{"formula": "AcCdSi", "sg": "#74", "xc": "DFT (r2SCAN)", "Si 3p electron count per atom (filled states)": 3.0, "band center ε_3p − EF of occupied Si states [eV]": -3.38}
{"formula": "BaRhAl2", "sg": "#63", "xc": "DFT (r2SCAN)", "Ba 5p electron count per atom (filled states)": 5.9, "band center ε_5p − EF of occupied Ba states [eV]": -13.81, "Rh 4d electron count per atom (filled states)": 8.6, "band center ε_4d − EF of occupied Rh states [eV]": -2.55, "Al 3p electron count per atom (filled states)": 2.4, "band center ε_3p − EF of occupied Al states [eV]": -2.67}
{"formula": "Rb2BaSnSe4", "sg": "#121", "xc": "r²SCAN+rVV10", "Sn 5p electron count per atom (filled states)": 2.1, "Se 4p electron count per atom (filled states)": 5.0, "normalized first moment of the occupied Se 4p projected density of states about the VBM [eV]": -1.09}
{"formula": "RaU(PO4)2", "sg": "C2/c", "xc": "r²SCAN+U", "O 2p electron count per atom (filled states)": 5.0, "normalized first moment of the occupied O 2p projected density of states about the VBM [eV]": -3.95}
{"formula": "La6ZrO12", "sg": "#148", "xc": "DFT (r2SCAN)", "La 5d electron count per atom (filled states)": 1.1, "band center ε_5d − EF of occupied La states [eV]": -1.98, "La 4f electron count per atom (filled states)": 0.2, "band center ε_4f − EF of occupied La states [eV]": -1.07, "Zr 4d electron count per atom (filled states)": 1.7, "band center ε_4d − EF of occupied Zr states [eV]": -2.30}
{"formula": "La2NbIr4Ge3", "sg": "P-4m2", "xc": "DFT (r2SCAN)", "Ir 5d electron count per atom (filled states)": 8.0, "band center ε_5d − EF of occupied Ir states [eV]": -3.13, "Ge 4s electron count per atom (filled states)": 1.4, "band center ε_4s − EF of occupied Ge states [eV]": -9.57, "Ge 4p electron count per atom (filled states)": 2.9, "band center ε_4p − EF of occupied Ge states [eV]": -3.95}
{"formula": "C12H19NO3", "sg": "#1", "xc": "r²SCAN+rVV10", "C 2p electron count per atom (filled states)": 2.8, "normalized first moment of the occupied C 2p projected density of states about the VBM [eV]": -4.36, "H 1s electron count per atom (filled states)": 0.6, "normalized first moment of the occupied H 1s projected density of states about the VBM [eV]": -5.03, "O 2p electron count per atom (filled states)": 4.7, "normalized first moment of the occupied O 2p projected density of states about the VBM [eV]": -2.61}
{"formula": "LaBi2Cu2O4S2", "sg": "#139", "xc": "r²SCAN+rVV10", "Bi 6p electron count per atom (filled states)": 1.4, "band center ε_6p − EF of occupied Bi states [eV]": -4.42, "Cu 3d electron count per atom (filled states)": 9.6, "band center ε_3d − EF of occupied Cu states [eV]": -2.37, "O 2p electron count per atom (filled states)": 4.9, "band center ε_2p − EF of occupied O states [eV]": -3.16}
{"formula": "ScPd3Ga3", "sg": "#148", "xc": "DFT (r2SCAN)", "Ga 4p electron count per atom (filled states)": 2.1, "band center ε_4p − EF of occupied Ga states [eV]": -3.65}
{"formula": "Sc3MoC3", "sg": "#63", "xc": "DFT (r2SCAN)", "Sc 3d electron count per atom (filled states)": 1.7, "Mo 4d electron count per atom (filled states)": 5.0, "band center ε_4d − EF of occupied Mo states [eV]": -3.03, "C 2p electron count per atom (filled states)": 3.4, "band center ε_2p − EF of occupied C states [eV]": -2.71}
{"formula": "ordered Pd2Sb0.5As0.5", "sg": "#36", "xc": "DFT (r2SCAN)", "As 4s electron count per atom (filled states)": 1.7, "band center ε_4s − EF of occupied As states [eV]": -11.50, "As 4p electron count per atom (filled states)": 3.4, "band center ε_4p − EF of occupied As states [eV]": -4.28}
{"formula": "Hf3Ti2Ga3", "sg": "#193", "xc": "DFT (r2SCAN)", "Hf 5d electron count per atom (filled states)": 3.0, "band center ε_5d − EF of occupied Hf states [eV]": -1.57, "Ti 3d electron count per atom (filled states)": 2.8, "band center ε_3d − EF of occupied Ti states [eV]": -1.22, "Ga 4s electron count per atom (filled states)": 1.1, "band center ε_4s − EF of occupied Ga states [eV]": -6.49}
{"formula": "AlSn4S6", "sg": "#9", "xc": "r²SCAN+rVV10", "Al 3p electron count per atom (filled states)": 1.6, "Sn 5s electron count per atom (filled states)": 1.7, "band center ε_5s − EF of occupied Sn states [eV]": -6.10, "Sn 5p electron count per atom (filled states)": 1.7, "S 3p electron count per atom (filled states)": 4.6, "band center ε_3p − EF of occupied S states [eV]": -3.44}
{"formula": "ScAu3Zn2", "sg": "#164", "xc": "DFT (r2SCAN)", "Sc 3d electron count per atom (filled states)": 2.0, "band center ε_3d − EF of occupied Sc states [eV]": -2.67, "Au 5d electron count per atom (filled states)": 9.7, "band center ε_5d − EF of occupied Au states [eV]": -5.09, "Zn 3d electron count per atom (filled states)": 10, "band center ε_3d − EF of occupied Zn states [eV]": -7.74}
{"formula": "TaIrCuGa", "sg": "#216", "xc": "DFT (r2SCAN)", "Ta 5d electron count per atom (filled states)": 4.0, "normalized first moment of the occupied Ta 5d projected density of states about the VBM [eV]": -3.15, "Ir 5d electron count per atom (filled states)": 7.9, "normalized first moment of the occupied Ir 5d projected density of states about the VBM [eV]": -3.56, "Cu 3d electron count per atom (filled states)": 9.7, "normalized first moment of the occupied Cu 3d projected density of states about the VBM [eV]": -3.33}
{"formula": "LaPdGaAl2", "sg": "Imm2", "xc": "DFT (r2SCAN)", "Ga 4s electron count per atom (filled states)": 1.1, "band center ε_4s − EF of occupied Ga states [eV]": -6.43, "Ga 4p electron count per atom (filled states)": 2.2, "band center ε_4p − EF of occupied Ga states [eV]": -2.84, "Al 3p electron count per atom (filled states)": 2.1, "band center ε_3p − EF of occupied Al states [eV]": -2.82}
{"formula": "Sr4As2Te", "sg": "Fd-3m", "xc": "r²SCAN+rVV10", "As 4s electron count per atom (filled states)": 1.8, "normalized first moment of the occupied As 4s projected density of states about the VBM [eV]": -8.64, "As 4p electron count per atom (filled states)": 5.0, "normalized first moment of the occupied As 4p projected density of states about the VBM [eV]": -0.51, "Te 5s electron count per atom (filled states)": 1.8, "normalized first moment of the occupied Te 5s projected density of states about the VBM [eV]": -9.90}
{"formula": "Sr2Au4SnSb3", "sg": "#115", "xc": "r²SCAN+rVV10", "Sb 5s electron count per atom (filled states)": 1.8, "band center ε_5s − EF of occupied Sb states [eV]": -9.83, "Sb 5p electron count per atom (filled states)": 3.9, "band center ε_5p − EF of occupied Sb states [eV]": -3.55}
{"formula": "Pb2(CO3)F2", "sg": "#60", "xc": "DFT (r2SCAN)", "O 2p electron count per atom (filled states)": 4.7, "normalized first moment of the occupied O 2p projected density of states about the VBM [eV]": -3.25, "F 2p electron count per atom (filled states)": 5.6, "normalized first moment of the occupied F 2p projected density of states about the VBM [eV]": -3.47}
{"formula": "Y4BiTe2Se", "sg": "#10", "xc": "r²SCAN+rVV10", "Y 4d electron count per atom (filled states)": 2.2, "Bi 6s electron count per atom (filled states)": 1.5, "band center ε_6s − EF of occupied Bi states [eV]": -11.68, "Bi 6p electron count per atom (filled states)": 3.8, "band center ε_6p − EF of occupied Bi states [eV]": -3.05, "Te 5s electron count per atom (filled states)": 1.6}
{"formula": "CoRh2Te6", "sg": "#12", "xc": "r²SCAN+rVV10", "Co 3d electron count per atom (filled states)": 8.0, "band center ε_3d − EF of occupied Co states [eV]": -1.57, "Rh 4d electron count per atom (filled states)": 8.4, "band center ε_4d − EF of occupied Rh states [eV]": -2.66, "Te 5s electron count per atom (filled states)": 1.8, "band center ε_5s − EF of occupied Te states [eV]": -11.52}
{"formula": "Sr2NiP2", "sg": "#12", "xc": "DFT (r2SCAN)", "Ni 3d electron count per atom (filled states)": 9.0, "band center ε_3d − EF of occupied Ni states [eV]": -1.70, "P 3p electron count per atom (filled states)": 4.4, "band center ε_3p − EF of occupied P states [eV]": -2.65}
{"formula": "Cs5GeP3", "sg": "#62", "xc": "r²SCAN+rVV10", "Cs 5p electron count per atom (filled states)": 5.9, "normalized first moment of the occupied Cs 5p projected density of states about the VBM [eV]": -9.65, "Ge 4s electron count per atom (filled states)": 1.3, "normalized first moment of the occupied Ge 4s projected density of states about the VBM [eV]": -9.22, "Ge 4p electron count per atom (filled states)": 2.6, "P 3p electron count per atom (filled states)": 4.4}
{"formula": "Sr6UO8", "sg": "#225", "xc": "r²SCAN+U", "U 6d electron count per atom (filled states)": 1.6, "normalized first moment of the occupied U 6d projected density of states about the VBM [eV]": -4.98, "U 5f electron count per atom (filled states)": 2.8, "normalized first moment of the occupied U 5f projected density of states about the VBM [eV]": -1.43, "O 2p electron count per atom (filled states)": 5.2, "normalized first moment of the occupied O 2p projected density of states about the VBM [eV]": -4.13}
{"formula": "Ba6N3H2Cl", "sg": "#164", "xc": "r²SCAN+rVV10", "Ba 5p electron count per atom (filled states)": 6.0, "normalized first moment of the occupied Ba 5p projected density of states about the VBM [eV]": -12.52, "N 2p electron count per atom (filled states)": 4.7, "normalized first moment of the occupied N 2p projected density of states about the VBM [eV]": -0.49, "H 1s electron count per atom (filled states)": 1.6, "normalized first moment of the occupied H 1s projected density of states about the VBM [eV]": -2.80}
{"formula": "Rb3Y2InS6", "sg": "C2/m", "xc": "r²SCAN+rVV10", "S 3p electron count per atom (filled states)": 4.9, "normalized first moment of the occupied S 3p projected density of states about the VBM [eV]": -1.31}
{"formula": "C9H6EuN3O7", "sg": "#2", "xc": "r²SCAN+rVV10", "Eu 5d electron count per atom (filled states)": 1.1, "normalized first moment of the occupied Eu 5d projected density of states about the VBM [eV]": -4.43, "Eu 4f electron count per atom (filled states)": 6.2, "normalized first moment of the occupied Eu 4f projected density of states about the VBM [eV]": -1.07, "C 2p electron count per atom (filled states)": 2.2, "normalized first moment of the occupied C 2p projected density of states about the VBM [eV]": -5.72}
{"formula": "La3GaN", "sg": "#63", "xc": "r²SCAN+rVV10", "La 5d electron count per atom (filled states)": 1.9, "band center ε_5d − EF of occupied La states [eV]": -1.67, "La 4f electron count per atom (filled states)": 0.1, "band center ε_4f − EF of occupied La states [eV]": -1.71, "Ga 4s electron count per atom (filled states)": 1.2, "band center ε_4s − EF of occupied Ga states [eV]": -5.75}
{"formula": "Ba2LaTaO6", "sg": "#148", "xc": "DFT (r2SCAN)", "Ba 5p electron count per atom (filled states)": 5.9, "normalized first moment of the occupied Ba 5p projected density of states about the VBM [eV]": -10.71, "La 5d electron count per atom (filled states)": 1.3, "normalized first moment of the occupied La 5d projected density of states about the VBM [eV]": -2.17, "La 4f electron count per atom (filled states)": 0.3, "normalized first moment of the occupied La 4f projected density of states about the VBM [eV]": -1.13}
{"formula": "Th2CoC", "sg": "#63", "xc": "DFT (r2SCAN)", "C 2p electron count per atom (filled states)": 3.1, "band center ε_2p − EF of occupied C states [eV]": -1.89}
{"formula": "Na5V2N5", "sg": "C2/m", "xc": "DFT (r2SCAN)", "V 3d electron count per atom (filled states)": 3.2, "normalized first moment of the occupied V 3d projected density of states about the VBM [eV]": -2.79, "N 2p electron count per atom (filled states)": 4.3, "normalized first moment of the occupied N 2p projected density of states about the VBM [eV]": -2.11}
{"formula": "TlCoHfS3", "sg": "P21/m", "xc": "DFT (r2SCAN)", "S 3p electron count per atom (filled states)": 4.7, "normalized first moment of the occupied S 3p projected density of states about the VBM [eV]": -3.82}